Calculated properties

BaNb2O4 [P212121], interstitial H by a hydrogen-like model (on r2SCAN's band mass) (remark: a hydrogen-like estimate) → defect acceptor level above the valence band edge 0.04 eV, ionisation energy of the defect's deepest level with respect to the closer band edge 0.04 eV
LaVO4 [P21/c], Si on V's site by r2SCAN, against HSE06's band edges → defect acceptor level above the valence band edge 1.51 eV, ionisation energy of the defect's deepest level with respect to the closer band edge 1.51 eV
LiZn2InTe4 [P222_1], antimony atom occupying a tellurium lattice site by r2SCAN+rVV10, against HSE06's band edges → defect acceptor level above the valence band edge 0.91 eV, ionisation energy of the defect's deepest level with respect to the closer band edge 0.91 eV, peak position of the acceptor luminescence band 0.61 eV, classical barrier for nonradiative carrier capture 0.25 eV
boron nitride [P6_3mc], carbon atom occupying a nitrogen lattice site by r2SCAN+rVV10, against HSE06's band edges → defect acceptor level above the valence band edge 1.20 eV, depth of the deepest C level 1.20 eV
K3Y3AgMgGaSe3S6 [P1], phosphorus atom occupying a sulfur lattice site by r2SCAN, against HSE06's band edges → defect acceptor level above the valence band edge 0.82 eV, ionisation energy of the defect's deepest level with respect to the closer band edge 0.82 eV
Al5As3Se3 [Pmc2_1], germanium atom occupying an arsenic lattice site by r2SCAN+rVV10, against HSE06's band edges → defect acceptor level above the valence band edge 0.67 eV, ionisation energy of the defect's deepest level with respect to the closer band edge 0.67 eV, peak position of the acceptor luminescence band 1.92 eV
CsZnScSeS2 [Cmc2_1], phosphorus atom occupying a sulfur lattice site by r2SCAN, against HSE06's band edges → defect acceptor level above the valence band edge 0.90 eV, ionisation energy of the defect's deepest level with respect to the closer band edge 0.90 eV, peak position of the acceptor luminescence band 1.44 eV, classical barrier for nonradiative carrier capture 0.87 eV
ordered CuGa0.5Al0.5O2 [C2/c], nitrogen atom occupying an oxygen lattice site by r2SCAN, against HSE06's band edges → defect acceptor level above the valence band edge 0.60 eV, ionisation energy of the defect's deepest level with respect to the closer band edge 0.60 eV, peak position of the acceptor luminescence band 2.23 eV, classical barrier for nonradiative carrier capture 8.10 eV
RbK2Tl2In2I7 [I4/mmm], hydrogen interstitial defect by r2SCAN, against HSE06's band edges → defect acceptor level above the valence band edge 0.94 eV, ionisation energy of the defect's deepest level with respect to the closer band edge 0.94 eV, H⁺ interstitial formation energy at the top of the valence band (chemical potential from H2 gas) 1.00 eV
Rb2ScAl9C2Se12 [P-4m2], boron atom occupying a carbon lattice site by r2SCAN, against HSE06's band edges → defect acceptor level above the valence band edge 0.61 eV, ionisation energy of the defect's deepest level with respect to the closer band edge 0.61 eV
BePdI4 [Ibam], Li on Be's site by r2SCAN+rVV10, against HSE06's band edges (remark: relaxed again to a volume 11% smaller than its try's) → defect acceptor level above the valence band edge 0.90 eV, ionisation energy of the defect's deepest level with respect to the closer band edge 0.90 eV
Mg9W12(OH)2S24Cl16 [P3], N on S's site by r2SCAN+rVV10, against HSE06's band edges → defect acceptor level above the valence band edge 0.77 eV, ionisation energy of the defect's deepest level with respect to the closer band edge 0.77 eV, defect emission peak energy 1.59 eV, classical barrier for nonradiative carrier capture 8.61 eV
chalcopyrite MgSnP2, lithium atom occupying a magnesium lattice site by a hydrogen-like model (on r2SCAN's band mass) (remark: a hydrogen-like estimate) → defect acceptor level above the valence band edge 0.05 eV, ionisation energy of the defect's deepest level with respect to the closer band edge 0.05 eV
CdBe3S4 [I-42m], phosphorus atom occupying a sulfur lattice site by r2SCAN+rVV10, against HSE06's band edges → defect acceptor level above the valence band edge 1.58 eV, ionisation energy of the defect's deepest level with respect to the closer band edge 1.58 eV, peak position of the acceptor luminescence band 2.09 eV, classical barrier for nonradiative carrier capture 2.52 eV
ordered Mg0.75Cd0.25O [I4/mmm], copper atom occupying a magnesium lattice site by r2SCAN, against HSE06's band edges → defect acceptor level above the valence band edge 1.96 eV, depth of the deepest Cu level 0.84 eV
AgInSiS4 [I-4], boron atom occupying a silicon lattice site by r2SCAN, against HSE06's band edges → defect acceptor level above the valence band edge 0.78 eV, ionisation energy of the defect's deepest level with respect to the closer band edge 0.78 eV, peak position of the acceptor luminescence band 1.44 eV, classical barrier for nonradiative carrier capture 0.76 eV
Mg9Zn10SnTe20 [I-4], hydrogen interstitial defect by r2SCAN, against HSE06's band edges → defect acceptor level above the valence band edge 0.66 eV, ionisation energy of the defect's deepest level with respect to the closer band edge 0.66 eV, H⁺ interstitial formation energy at the valence band edge 1.17 eV
ordered Hf1.5Zr1.5W2N3S4Br2F [P3], phosphorus atom occupying a sulfur lattice site by r2SCAN+rVV10, against HSE06's band edges → defect acceptor level above the valence band edge 0.28 eV, ionisation energy of the defect's deepest level with respect to the closer band edge 0.28 eV, peak position of the acceptor luminescence band 1.52 eV, classical barrier for nonradiative carrier capture 4.77 eV
RbTlTi2O5 [Cm], Al on Ti's site by r2SCAN, against HSE06's band edges → defect acceptor level above the valence band edge 1.28 eV, ionisation energy of the defect's deepest level with respect to the closer band edge 1.28 eV
SrLa2O4 [Pnma], calcium atom occupying a lanthanum lattice site by r2SCAN, against HSE06's band edges → defect acceptor level above the valence band edge 0.80 eV, ionisation energy of the defect's deepest level with respect to the closer band edge 0.80 eV
Sc2Mo3O12 [Ia-3d], interstitial H by r2SCAN, against HSE06's band edges → defect acceptor level above the valence band edge 4.78 eV, H⁺ interstitial formation energy at the top of the valence band (chemical potential from H2 gas) -2.62 eV
Cd5In6Al4S20 [I-4], Na on Cd's site by r2SCAN+rVV10, against HSE06's band edges → defect acceptor level above the valence band edge 0.67 eV, ionisation energy of the defect's deepest level with respect to the closer band edge 0.67 eV
AgCuGaBS4 [I-4], phosphorus atom occupying a sulfur lattice site by r2SCAN+rVV10, against HSE06's band edges → defect acceptor level above the valence band edge 1.18 eV, ionisation energy of the defect's deepest level with respect to the closer band edge 1.18 eV, classical barrier for nonradiative carrier capture 4.46 eV
LuTeBr [Pmmn], Se on Br's site by r2SCAN+rVV10, against HSE06's band edges (remark: relaxed again to a c axis 9% shorter than its try's) → defect acceptor level above the valence band edge 0.26 eV, ionisation energy of the defect's deepest level with respect to the closer band edge 0.26 eV